Calculated properties

formula; space group; case; functional; result; measured
NaGaAsH; No. 186; -; PBEsol; optical extinction coefficient at a wavelength of 193 nm 2.340; -
VO (vanadium(II) oxide); No. 166; initialized in the R-3m phase; HSE06; ΔEf -1.71 eV per atom; VO (cubic, Fm-3m): formation enthalpy = -432 kJ/mol, or -2.24 eV/atom